DFT results

DFT-r2SCAN predicts that Mg replacing Si in quartz (SiO₂) in P3₂21 (spin state with total moment 0 μB for defect charge 0 and 1 μB for defect charge -1) (remark: it has rearranged away from the named sites; the spin is unsure; a lower electronic state was found; such energies were too low in their lab check) has an Eem^vert (e⁻ capture, initial q = 0) of 0.23 eV, an E_abs for electron photoemission to the conduction band from q = -1 (vertical) of 6.43 eV, a vertical transition energy for radiative hole capture, initial charge state -1 of 0.18 eV and a vertical photoionisation energy for hole release from charge state 0 of 6.38 eV.

RPBE//rev-vdW-DF2 predicts that a single I atom bound to the Al termination of γ-TiAl(110) (remark: the same calculation in rev-vdW-DF2 missed its lab check) has an adsorption energy, with more negative values meaning stronger binding of -2.19 eV and an E_f (vs. HI(g), H₂(g)) of -1.15 eV.

scalar-relativistic r2SCAN predicts that a neutral Ti atom interacting with a neutral In atom in vacuum (most stable electronic state found) has a highest occupied one-electron energy level at an internuclear separation of 1.2 Å of -4.09 eV, a highest occupied one-electron energy level at an internuclear separation of 1.3 Å of -4.05 eV, a highest occupied one-electron energy level at an internuclear separation of 1.4 Å of -4.01 eV, a highest occupied one-electron energy level at an internuclear separation of 1.5 Å of -3.62 eV, a highest occupied one-electron energy level at an internuclear separation of 1.6 Å of -3.77 eV and a highest occupied one-electron energy level at an internuclear separation of 1.8 Å of -3.71 eV.

PBE0-D3(BJ)//ωB97X-D3(BJ) predicts that gaseous NbF5(AsH3) (name: (arsine)pentafluoroniobium) (remark: not checked against measurements) has a VIE of 11.43 eV, an adiabatic ionisation energy (cation relaxes to weakly associated fragments) of 9.51 eV, an electron affinity at the fixed neutral geometry of 0.83 eV, an EA_ad of 1.63 eV and a VDE (anion) of 2.30 eV.

HSE06 + Boltzmann transport with a constant mean free path gives InTe-II (at the r2SCAN equilibrium geometry) (remark: not checked against measurements; without dispersion, so weakly bound layers or chains may lie too far apart) an orbital MR (B ⊥ I, Bλ = 100 T nm, three-axis average) of 0.091 %, an orbital MR (B ⊥ I, Bλ = 1000 T nm, three-axis average) of 4.2 %, an orbital LMR at B × MFP = 100 T nm (mean of three axes) of 0.026 % and an orbital LMR at B × MFP = 1000 T nm (mean of three axes) of 1.7 %.

LAK on r2SCAN geometries predicts that an O atom (bonded to 2 In and 1 Ga; to 3 In and 1 Ga without the defect; 2.39 Å from the defect) at an O vacancy (charge +2; the missing O was bonded to 2 In and 1 Zn; nearest metals In at 2.2 Å, In at 2.5 Å, Zn at 2.7 Å, Ga at 3.4 Å and Ga at 3.5 Å) in amorphous phase of In-Ga-Zn-O with 1:3:2 cation stoichiometry (remark: such values missed their lab check; a learned potential made the glass; includes a lasting rearrangement of the glass; the sign means little, as η is near 1) has a ¹⁷O quadrupolar coupling constant C_Q of 3.82 MHz.

ωB97M(2)//PBE0-D3(BJ) predicts that the gas-phase reaction SeH(tBu) → Se + isobutane (remark: not checked against measurements) has a reaction enthalpy ΔHr at T = 298 K of 167.8 kJ/mol.

HSE06 on r2SCAN geometries gives an O atom (bonded to 3 In and 1 Zn; 3.18 Å from the defect) at an O vacancy holding one H (charge +1; as H on metal; the missing O was bonded to 1 In, 1 Ga and 2 Zn; nearest metals Ga at 1.9 Å, Zn at 2.0 Å, In at 2.1 Å, Zn at 2.6 Å and Ga at 3.5 Å) in melt-quenched amorphous InGaZnO₄ (quench rate 270 K/ps) (remark: such values missed their lab check; a learned potential made the glass) a ¹⁷O quadrupolar coupling constant C_Q of 2.76 MHz.

RPBE//r2SCAN+rVV10 gives the reaction aniline → NHPh* + H* (by N-H scission, with the H going to the surface's N) on pristine TiN(100) (1.16 nm² of surface per supercell) (remark: not checked against measurements) a reaction energy to the adsorbed products, relative to the separated reactants of 1.10 eV.

r2SCAN+rVV10//rev-vdW-DF2 predicts that Cl loss from adsorbed MoOCl₄ to give MoOCl₃* and Cl* on β-Mo₂N(001) with Mo/N termination (remark: the same calculation in rev-vdW-DF2 missed its lab check; it probably has a faster way to split) has a forward barrier Ea,fwd, referenced to the adsorbed reactant of 0.13 eV and a saddle-point energy with respect to the gaseous reactant of -6.86 eV.

a mean-field microkinetic model on rev-vdW-DF2 (worse than guessing on published processes) gives an AB-type thermal ALD process (A = Ti(C₆H₆)₂, B = SiH₃CH₃) for TiSi₂ on Si-terminated TiSi₂(111) in the C54 structure (doses: 10 Pa for 2 s then 100 Pa for 10 s, with 5 s purges) (remark: this model missed its lab check; the model has no sink for the precursor's carbon, so any that stays limits growth; saturation is unsure, as dense layers rebuild the surface; no growth of TiSi2, with solid SiC favoured; that may be false, as this functional puts deposition too far uphill; the lack of growth may be false, as a ligand can't leave in the model) a net GPC (Si, 100 °C) of 0.00 atoms/nm² and a net GPC (Ti, 100 °C) of 0.00 atoms/nm².

rev-vdW-DF2 predicts that CF₂O* → CF₂* + O* on Cu(111) (remark: not checked against measurements) has an energy of reaction with all species adsorbed separately of 1.28 eV.

rev-vdW-DF2 predicts that the transition state for diffusion of C into the Ru(10-10) surface (1.4 C atoms/nm², between its most stable site up to 2.15 Å deep and that 2.15 to 4.3 Å deep) has a lower frequency of the two C modes orthogonal to the reaction coordinate in a rigid host of 738 cm-1 and a C vib. freq. (fixed host, higher of 2 modes ⊥ to path) of 877 cm-1.

r2SCAN-D4//ωB97X-D3(BJ) gives gaseous Sn(NH2)2 (name: diamidotin) (remark: not checked against measurements) a VIE of 8.51 eV, an adiabatic ionization energy (AIE) of 8.31 eV, an EA_ad of 0.19 eV and a VDE (anion) of 0.63 eV.

r2SCAN+rVV10 predicts that the reaction ZrCl3* + F* + SiCl4(g) → ZrCl4* + SiFCl3(g) at a top Zr atom (originally bonded to 6 F) on a-ZrF₄ (periodic surface cell, 1.39 nm² in area) (remark: not checked against measurements; a state may be metastable; one site of one small amorphous model) has a reaction energy of the ligand's uptake of 0.13 eV.

DFT-HSE06 predicts that interstitial Al in β-Si₃N₄ (Δμi = 0 for all elements, relative to the elemental phases) (remark: a lower state may be missing; the guest may have taken a host atom's site; not checked against measurements) has a ΔEf(q = 0) with the Fermi energy at the VBM of 4.50 eV and a ΔEf(q = -1) with the Fermi energy at the VBM of 8.65 eV.